Formula & Space group & Functional & Result \\
\hline
Ti6C5F & C2/m & r2SCAN & formation energy -1.27 eV/atom \\
LaInTe2 & R-3m & r²SCAN+rVV10 & per-atom electron population of the occupied La(5d) states 1.9; per-atom electron population of the occupied La(4f) states 0.2; occupied La 4f band center relative to the valence band maximum -2.17 eV; per-atom electron population of the occupied In(5s) states 1.9; occupied In 5s band center relative to the valence band maximum -3.85 eV; per-atom electron population of the occupied In(5p) states 1.1 \\
Ca$_{3}$Zn$_{8}$ intermetallic & No. 71 & r2SCAN & spectral extent of optical hyperbolicity 0.00 eV; average interband dielectric loss factor ε″ over the 800–2500 nm band 35 \\
F$_8$NaSr$_2$U & I4/mmm, #139 & HSE06 & maximum magnitude of the atomic-sphere moment μ(U) 2.57 μ_B \\
rubidium lanthanum scandium sulfide (Rb$_{2}$LaScS$_{4}$) & No. 10 & HSE06 & theoretical bandgap energy 2.97 eV \\
BaCo$_{2}$O$_{7}$Si$_{2}$ & No. 15 & r²SCAN+U & Curie transition temperature 9.1 K; molecular-field ordering temperature 29 K; θ$_{CW}$ -21 K; magnon band width 6.6 meV \\
ErMo6Se8 & R-3 & r2SCAN & interband ε$_{2}$ at 0.5 eV 8.6; interband ε$_{2}$ at 0.75 eV 4.0; interband ε$_{2}$ at 1 eV 2.3; interband ε$_{2}$ at 1.25 eV 2.6; interband ε$_{2}$ at 1.5 eV 5.5; interband ε$_{2}$ at 2 eV 12 \\
barium indium tungsten oxide (Ba$_{3}$In$_{2}$WO$_{9}$) & No. 164 & r2SCAN & formation energy -2.61 eV/atom \\
Ta$_{2}$Nb$_{3}$ intermetallic & No. 69 & r2SCAN & real part of the dielectric constant at a wavelength of 633 nm -2.4; dielectric loss factor ε″ at 633 nm wavelength 12 \\
La2V3Si4 & P21/c & r2SCAN & magnetic moment 0.00 μ_B/atom \\
AmNaP$_{2}$S$_{6}$ & No. 2 & r2SCAN & site-resolved magnetic moment (Am) 5.89 μ_B \\
La3MoO7 & Pmn21 & r²SCAN+U & depth of the other spin channel's band edge below the valence band maximum 1.56 eV; opposite-spin conduction band edge above the CBM 0.43 eV \\